Simulation summary

O2Si, (110)-oriented slab, approximately 12 Å thick, with S on the outermost O sites / HSE06@PBE / electron affinity χ 3.6 eV
GaInSeTe [P3m1], substitutional nitrogen on the selenium site (next to 3 In), 1 out of 8 / PBE+D3(BJ) (remark: doubtful) / total spin magnetic moment of the cell 0.334 Bohr magnetons / maximum spin magnetic moment on a single atom 0.059 Bohr magnetons
AlB2InP4 [R3m], neutral indium vacancy defect, relative to the pure elements, supercell of 32 atoms / DFT-PBE / defect formation enthalpy ΔH_f -0.4 eV
Ge3Si(11-20) surface [R3m], 7.9 Å layer with hydrogen surface passivation / DFT-r2SCAN / calculated E_g (direct) 1.432 eV